alpha-Al2O3 (space group R-3c), Cl on O's site next to Y on Al's site, charge +2, spin 1/2, about C1 symmetry, nucleus: Cl with 3 Al at 2.15 to 2.25 Å and 1 Y at 2.55 Å, part of the defect, 6.12 Å from the atom with the most spin by DFT-HSE06 (remark: the isotropic part lacks core polarization; in a test radical the isotropic part was over 25% off the all-electron value) -> principal ³⁵Cl hyperfine value (smallest in size) -0.04 MHz, principal ³⁵Cl hyperfine value (middle in size) -0.06 MHz, principal ³⁵Cl hyperfine value (largest in size) 1.61 MHz